DFT (PBEsol) gives As5Ga6Sb (space group P3m1) a lattice constant a of 4.062 Å, a lattice constant c of 20.11 Å, a density of 5.285 g/cm³, a mean distance to the nearest neighbour of 2.482 Å, a shortest distance from Sb to its first shell of neighbours of 2.571 Å and a longest distance from Sb to its first shell of neighbours of 2.651 Å. PET-OMat-S (machine-learned potential) predicts that AlMnRu2 (space group I4/mmm) (-2% biaxial strain parallel to (001)) has an energy relative to the unstrained cell of 10.60 meV/atom and a mean in-plane stress, positive in tension of -6.557 GPa. MACE-MPA-0+D3(BJ) (machine-learned potential) predicts that CuAu-ordered GaAlN2 (space group P-4m2) (+2% biaxial strain in the (001) plane) has an energy relative to the unstrained cell of 6.486 meV/atom and a mean in-plane stress, positive in tension of 4.646 GPa. HSE06 hybrid DFT gives Cu4OS (space group P-43m) a calculated smallest direct gap of 2.404 eV. PBE+D3(BJ) predicts that CdPbSSe (space group P-6m2) has an energy of formation of -0.35 eV per atom. DFT (PBEsol) gives an atomically thin sheet of Cl2NbS2 a calculated band gap of 1.63 eV. DFT-LDA predicts that MoSSe3Ti (space group P3m1) (-3% biaxial strain parallel to (0001)) has a density of states within about 0.4 eV of the Fermi level of 0.360 states/eV per atom. MS2 gives InAlPAs (space group P3m1) a calculated band gap of 1.17 eV. Experimentally, unstrained BiLiO3 (Pccn) has an optical gap of 1.63 eV (diffuse reflectance). HSE06@PBE predicts that BiLiO3 (space group R-3c) (in the LiNbO3 lattice) has a calculated smallest direct gap of 2.341 eV. r2SCAN meta-GGA predicts that Ga4Al4P3As5 (space group Pm) (+1.6% uniaxial strain along [010], other dimensions held) has a hole mass (harmonic mean over directions) of 0.272 m_e. DFT-LDA gives ordered Mg0.5Zn0.5O (space group R-3m) (under uniaxial strain of -2% in the [0001] direction) a mean electronic relative permittivity of 4.144, a long-wavelength refractive index (mean over directions) of 2.036 and a birefringence (extraordinary less ordinary index) of -0.051. DFT (PBEsol) gives ordered BaHf0.5Zr0.5P2 (space group P4mm) (+1% biaxial strain parallel to (001)) (remark: doubtful) a density of states within about 0.2 eV of the Fermi level of 0.070 states/eV per atom.